Simulation summary

r²SCAN run on (10-11) hcp Y surface finished: work function = 3.18 eV; vs observed: Y (hcp, P63/mmc): work function = 3.1 eV (polycrystal)
r²SCAN run on (111) CoGa3 surface (P42/mnm), spin-unpolarized finished: work function = 4.30 eV